When the reaction O-H* + Hf(NMe2)4 → O-Hf(NMe2)3* + HNMe2 (Hf(NMe2)4 = tetrakis(dimethylamido)hafnium) at a full inhibitor layer of isopropanol (bound by iPrOH + OH* → C3H7O* + H2O; 5.0 per nm²), less one molecule per cell, on amorphous HfO<sub>2</sub> with 6.7 OH per 100 Å² of surface (at a gas pressure of 10 Pa, in a 1.19 nm² simulation cell) is calculated with transition-state theory on optB88-vdW//r2SCAN+rVV10 (remark: not checked against measurements; one patch of a glass that a learned potential made; with estimated vibrations), the Arrhenius activation energy at 250 °C, relative to the adsorbed state is 2.45 eV, the log k (base 10, k in s⁻¹) for the surface reaction from the adsorbed state at 250 °C is -13.7, the log k<sub>b</sub> (base 10, backward reaction, s⁻¹) at 250 °C is 9.1 and the log10 γ (γ = reaction probability per collision) at 250 °C is -24.8.
When the reaction MoCl5 → MoCl4* + Cl* on bare Cu(110) (1.08 nm² cell, gas at 10 Pa) is calculated with transition-state theory on rev-vdW-DF2//r2SCAN+rVV10 (remark: this method missed its lab check on sticking probabilities; the saddle may be that of another motion), the Arrhenius activation energy at 250 °C, relative to the adsorbed state is 0.21 eV, the log k (base 10, k in s⁻¹) for the surface reaction from the adsorbed state at 250 °C is 10.7, the log k<sub>b</sub> (base 10, backward reaction, s⁻¹) at 250 °C is 4.5 and the log10 γ (γ = reaction probability per collision) at 250 °C is 0.0.
We ran transition-state theory on optB88-vdW//r2SCAN+rVV10 on the reaction [C4H10N]* + Mo(CO)6 → [C4H10N]Mo(CO)5* + CO at a full inhibitor layer of butylamine (bound by BuNH2 → C4H10N* + ½ H2; 5.6 per nm²) on bare TiN(100) slab (at a gas pressure of 10 Pa, in a 1.78 nm² simulation cell) (remark: not checked against measurements; from a constrained structure, not a true saddle; its electronic state is in doubt; with estimated vibrations) and found that its Arrhenius activation energy at 250 °C, relative to the adsorbed state is 3.94 eV and its log k (base 10, k in s⁻¹) for the surface reaction from the adsorbed state at 250 °C is -27.3.
We ran transition-state theory on rev-vdW-DF2//r2SCAN+rVV10 on the reaction HfCl4 → HfCl3* + Cl* at a full inhibitor layer of 3-hexyne (bound by hexyne → C6H9* + ½ H2; 3.4 per nm²), less one molecule per cell, on clean tungsten (110) surface (at a gas pressure of 10 Pa, in a 1.48 nm² simulation cell) (remark: not checked against measurements; from a constrained structure, not a true saddle; the top may be a constrained point on the way into the layer; with estimated vibrations) and found that its Arrhenius activation energy at 250 °C, relative to the adsorbed state is 0.21 eV and its log k<sub>b</sub> (base 10, backward reaction, s⁻¹) at 250 °C is -0.8.
When the reaction O-H* + Ru(tmm)(CO)3 → O-Ru(CO)3(tmm·H)* (Ru(tmm)(CO)3 = tricarbonyl(trimethylenemethane)ruthenium) at a full inhibitor layer of (dimethylamino)trimethylsilane (bound by SiMe3(NMe2) + H* → SiC3H9* + C2H7N; 2.5 per nm²), less one molecule per cell, on (101) surface of α-cristobalite SiO<sub>2</sub> with 4.9 single Si-OH groups per nm² (at a gas pressure of 10 Pa, in a 1.63 nm² simulation cell) is calculated with transition-state theory on r2SCAN+rVV10 (remark: not checked against measurements; with estimated vibrations), the Arrhenius activation energy at 250 °C, relative to the adsorbed state is 1.14 eV, the log10 of the prefactor of the reaction from the adsorbed state in s⁻¹ at 250 °C is 12.1, the log k (base 10, k in s⁻¹) for the surface reaction from the adsorbed state at 250 °C is 1.2, the log k<sub>b</sub> (base 10, backward reaction, s⁻¹) at 250 °C is 2.4 and the log10 of the site-normalized forward reaction rate in s⁻¹ at 250 °C, treating the reaction as irreversible is -6.0.
We ran transition-state theory on r2SCAN+rVV10 on the reaction Hf(NMe2)4 → C8H23HfN4* + H* (by C-H scission; Hf(NMe2)4 = tetrakis(dimethylamido)hafnium) at a full inhibitor layer of 1,3-diisopropylimidazol-2-ylidene (bound by IiPr → C9H15N2* + ½ H2; 1.9 per nm²) on clean ruthenium (0001) surface (at a gas pressure of 10 Pa, in a 1.57 nm² simulation cell) (remark: not checked against measurements; with estimated vibrations) and found that its Arrhenius activation energy at 250 °C, relative to the adsorbed state is 1.16 eV, its log10 of the prefactor of the reaction from the adsorbed state in s⁻¹ at 250 °C is 8.6, its log k (base 10, k in s⁻¹) for the surface reaction from the adsorbed state at 250 °C is -2.6 and its log10 γ (γ = reaction probability per collision) at 250 °C is -15.4.